Simulation summary

1. initially bare Pt(111), after adsorbing 7.5 I per nm², 0.80 nm² cell: r2SCAN+rVV10 (remark: a rebuilt layer, which a real surface needn't reach; r2SCAN+rVV10's magnetism here may be an artefact) mean QTAIM (Bader) atomic charge of added I bonded to 2 Pt 0.06 e, d_I-Pt (avg.), added I bound to 2 Pt 2.620 Å
2. adsorbate-free Ir(111), Cl atom (bonded to Si, and to Ir of the surface; Cl-Si 2.43 Å, Cl-surface Ir 2.42 Å; one of 2 alike) of intact adsorbed SiHCl3, adsorbed at a surface density of 0.98 × 10¹⁴ per cm²: PBEsol ΔSCF on r2SCAN+rVV10 geometries (remark: its lab check passed, but had no case like this; partly dissociated, with a bond stretched by over 18%; at best metastable, as a reacted form is lower) chlorine 2p3/2 electron binding energy below the Fermi level after calibration against a single experimental peak 198.18 eV
3. Mo (bcc) sigma-5 (210)[001] symmetric tilt boundary containing O, 1 solute atom per 0.89 nm²: r2SCAN meta-GGA (remark: not checked against measurements) segregation energy of the interstitial solute to the free surface, referenced to an interstitial site in bulk Mo, most favourable site on either fracture surface (negative favours segregation) -4.87 eV
4. ZrO2 (P42/nmc), tetragonal structure, in tension along [001], other stresses relaxed: DFT (PBEsol) true stress in tension at 1% strain 2.76 GPa, true stress in tension at 2.5% strain 6.41 GPa
5. the reaction cyclo[C(CHCH3)CHCHCHCHCH]* → cyclo[C(CHCH2)CHCHCHCHCH]* + H* on Ru(10-11): harmonic transition-state theory on r2SCAN+rVV10//rev-vdW-DF2 (remark: the same calculation in rev-vdW-DF2 missed its lab check on barriers) log10 of the forward rate constant in s⁻¹ at 200 °C 10.7, log10 of the forward rate constant in s⁻¹ at 300 °C 11.1, log10 of the forward rate constant in s⁻¹ at 400 °C 11.3, log10 of the reverse reaction rate per site in s⁻¹ at unit coverages and 300 °C 4.6
6. amorphous Al<sub>2</sub>O<sub>3</sub> on an amorphous In<sub>3</sub>GaZn<sub>2</sub>O<sub>8</sub> substrate, O atom (bonded to 1 H at 0.98 Å, 1 Al at 2.01 Å and 1 In at 2.12 Å; bonded to the added H; 0.7 Å into the amorphous In3GaZn2O8 from the interface) at an O vacancy with added 2 H (charge +2; 2.0 Å into the amorphous In3GaZn2O8 from the interface) in a stack: r2SCAN ΔSCF on HSE06 geometries (remark: atoms' shifts narrowly missed their lab check; one small model of the interface; includes a wider rearrangement of the stack; the passivant doesn't stay bonded at the defect) O 1s BE shift (reference: mean peak position inside the amorphous In<sub>3</sub>GaZn<sub>2</sub>O<sub>8</sub>, defect absent) 1.53 eV
7. substitutional N at the O site in a-InGaZnO with In:Ga:Zn = 5:1:3, charge +1, as N bonded to an O, with O bonded to In at 2.20 Å, In at 2.21 Å, and N bonded to Zn at 2.01 Å, In at 2.15 Å, In at 2.22 Å: r2SCAN meta-GGA (remark: a learned potential made the glass) bond length d(O-N) 1.507 Å, highest harmonic vibrational frequency of the defect atoms (host fixed) 771 cm⁻¹, net charge on that O (Bader partitioning) -0.90 e, net charge on that N (Bader partitioning) -0.84 e
8. monoclinic HfO<sub>2</sub> (P2<sub>1</sub>/c), N<sub>O</sub>-Li<sub>i</sub> associate, lowest-energy configuration for each charge state: HSE06 hybrid DFT (remark: the pair may not be bound; a charge isn't stable at this strain; not checked against measurements) change in defect formation energy at +2% biaxial strain in the (001) plane for charge state +2, with the Fermi level at the VBM -165 meV
9. 5-atom Mo cluster on the W(110) surface, unreacted adsorbed state: RPBE (remark: the same calculation in r2SCAN+rVV10 missed its lab check) energy of the heaped or upright form less the flat-lying form 1.76 eV
10. model SiOCH: methylated a-SiO<sub>2</sub>, 2.8 Si-CH<sub>3</sub> nm⁻², 1.4 OH nm⁻², reaction [CH2O3S]H* + RuO4 → [CH2O3S]ORuO2(OH)* at a full inhibitor layer of methanesulfonic acid (bound by MeSO3H + OH* → CH3SO3* + H2O; 0.7 per nm²), cell footprint 1.45 nm², gas pressure set to 10 Pa: transition-state theory on r2SCAN+rVV10 (remark: not checked against measurements; an unconfirmed saddle; one patch of a glass that a learned potential made; the slab may have a lower form; with estimated vibrations) log10 of the first-order pre-exponential factor for reaction of the adsorbed species in s⁻¹ at 250 °C 11.7, decadic logarithm of the rate coefficient in s⁻¹ for reaction out of the adsorbed state at 250 °C -2.6
11. oxidative addition Ni(PF<sub>3</sub>)<sub>3</sub>(g) + NH<sub>3</sub>(g) → NiH(NH<sub>2</sub>)(PF<sub>3</sub>)<sub>3</sub>(g): ωB97X-D3(BJ) (remark: a species has a lower, rearranged form; a species is a high-lying triplet, not what would really form) ΔS<sub>r</sub>(T = 298 K, P = 1 bar) -123.0 J/(mol K), change in zero-point energy on reaction -9.5 kJ/mol
12. fluorinated β-Ga<sub>2</sub>O<sub>3</sub>(010) with 11.6×10¹⁴ F/cm², reaction Ga(THF)* + 3 F* → Ga vacancy + GaF3(THF)(g) at a top Ga atom (originally bonded to 3 F and 2 O), 1.37 nm² surface cell: ωB97M-V//r2SCAN+rVV10 (remark: not checked against measurements; the surface is metastable, as it has a lower form) ΔE<sub>des</sub> of the etch product 5.30 eV